| Compound | Space group | Case | Theory | Remark | Result |
|---|---|---|---|---|---|
| alpha-quartz silica | P3_221 | substitutional As impurity at the Si site complexed with a substitutional B impurity at the Si site, in its lowest form at each charge | DD-r2SCAN | not checked against measurements | relaxation volume (charge +1, Fermi level at the valence band top) -21.4 Å³; relaxation volume (charge +1, Fermi level at the conduction band bottom) -0.7 Å³ |
| gaseous Ru(OAc)2⁺ | - | quartet, cation of: bis(acetato)ruthenium | r2SCAN-D4//ωB97X-D3(BJ) | - | electronic energy of the doublet relative to the quartet 0.33 eV |
| amorphous InGaZnO_x (In/Ga/Zn molar ratio 1/3/2) | - | O atom (bonded to 1 In and 2 Ga; 2.93 Å from the defect) at interstitial H (charge +1; as a hydroxyl; nearest metals Ga at 2.4 Å, Zn at 2.5 Å, Ga at 2.9 Å, In at 3.0 Å and In at 3.0 Å) | DFT-r2SCAN | not checked against measurements; a learned potential made the glass; without the cell's charged background, about 0.2 eV higher per unit of positive charge; with the core hole its sign may differ | initial-state O 1s binding-energy shift (relative to its element's mean in the defect-free film) 0.34 eV; initial-state O 1s binding-energy shift (relative to the same atom without the defect) 0.16 eV |
| diamond cubic silicon | Fd-3m | Al at a substitutional site complexed with an interstitial F atom, charge 0, C1 symmetry, local vibrational mode: the only one, an asymmetric Si-F-Al stretch | DFT-r2SCAN | - | harmonic wavenumber 723 cm-1; harmonic wavenumber (64-site cell, one k-point) 729 cm-1; harmonic wavenumber (³⁰Si in place of ²⁸Si at a Si 1.69 Å from the defect's F) 719 cm-1 |
| gas-phase dissociative ionization e⁻ + AlCl(OiPr) → Al(OiPr) + Cl⁺ + 2 e⁻ | - | - | PBE0-D3(BJ)//ωB97X-D3(BJ) | not checked against measurements | thermochemical threshold energy at 0 K 16.05 eV |
| rutile TiO2 | P42/mnm | interstitial H next to interstitial H, charge +1, spin 1/2, about C1 symmetry, nucleus: O with 3 Ti at 1.87 to 2.03 Å, 2.03 Å from the atom with the most spin | r2SCAN on HSE06 geometries | this charge is never the stable one | net spin on the atom (in its Voronoi cell) 0.010 electrons |
| monoclinic HfO2 | P21/c | P on O's site, on the 4e site with 3 Hf + 1 O neighbours at a mean 2.19 Å | DFT-HSE06 | the host's gap may be too narrow; not checked against measurements | transition level above valence band (+3/+1) 2.86 eV; transition level below conduction band (+3/+1) 2.82 eV; transition level above valence band (+1/-1) 3.47 eV; transition level below conduction band (+1/-1) 2.21 eV |
| low-density amorphous InGaZnO4 (5.53 g/cm³) | - | In atom (with a share of the trapped electrons; neighbours O at 2.12, 2.26, 2.29 and 2.48 Å; nearest metal In at 2.89 Å; 1.85 Å from the defect) at an O vacancy (charge 0; the missing O was bonded to 2 In and 1 Ga; nearest metals In at 1.9 Å, In at 2.0 Å, Ga at 2.9 Å, Zn at 3.9 Å and Zn at 4.0 Å) | HSE06 ΔSCF on r2SCAN geometries | not checked against measurements; a learned potential made the glass | core-level In 3d binding-energy shift (relative to its element's mean in the defect-free film) -0.10 eV |
| SiCl2CH3* ⟶ SiClCH3* + Cl* at the Si-terminated (011) facet of PtSi (lattice constants b < a < c) | - | - | harmonic transition-state theory on r2SCAN+rVV10//rev-vdW-DF2 | the same calculation in rev-vdW-DF2 missed its lab check on barriers | log10 of the forward rate constant in s⁻¹ (200 °C) 7.5; log10 of the forward rate constant in s⁻¹ (300 °C) 8.4; log10 of the forward rate constant in s⁻¹ (400 °C) 9.1; log10 of the backward rate constant in s⁻¹ (300 °C, per site at unit coverages) 6.4 |
| AlN(10-10), with one OH on each top Al and one H on each top N | - | surface O atom (bonded to Al, and to Hf of the adsorbate; accepting an H bond from N; level with the adsorbate-free surface's top heavy atom) beside the adsorbed product of the step O-H* + Hf(NMe2)4 → O-Hf(NMe2)3* + HNMe2, coverage 1.08 per nm² | r2SCAN on r2SCAN+rVV10 geometries | the surface is metastable, as it has a lower form; the product may have lower forms | Bader charge of O (ground state) -1.47 e; Bader charge of O (with the core hole, counting its charge) -0.85 e |
| thermally activated ALD of NiSi on Ni/Si-terminated NiSi(111) with Ni[MeC(NMe)2]2 in the first half-cycle and SiH4 in the second | - | doses: 10 Pa for 2 s then 100 Pa for 10 s, with 5 s purges, Me-amd: N,N'-dimethylacetamidinate | a mean-field microkinetic model on optB88-vdW//rev-vdW-DF2 (worse than guessing on published processes) | this model missed its lab check; growth from the precursor alone may be false; the precursor already loosens a ligand as it lands; the model has no sink for the precursor's carbon, so any that stays limits growth; saturation is unsure, as dense layers rebuild the surface; unlimited, CVD-like growth from an endless supply of gas, with solid C favoured; the amount may depend on the film's assumed reach; the precursor alone deposits more if its residues can form a compound | net Ni growth per cycle (400 °C) 2000 atoms/nm²; net Si growth per cycle (400 °C) 2300 atoms/nm² |
| isolated Y⁰–Te⁰ atom pair | - | lowest electronic state found, relative to the separate atoms | scalar-relativistic Hartree-Fock | not checked against measurements | interaction energy (2.4 Å apart) -1.690 eV |